At the DFT (r2SCAN) level, Tl2BaC2O6 (space group R-3m, no. 166) shows an electron band mass of 0.79 mₑ.

At the DFT (r2SCAN) level, AlAgKF6 (space group C2, no. 5) shows an electron band mass of 16.00 mₑ.

At the r²SCAN+rVV10 level, NaRbCsP (space group P-3m1, no. 164) shows an electron band mass of 0.21 mₑ.

At the r²SCAN+rVV10 level, BaRb6Cl8 (space group Fm-3m, no. 225) shows an electron band mass of 0.46 mₑ.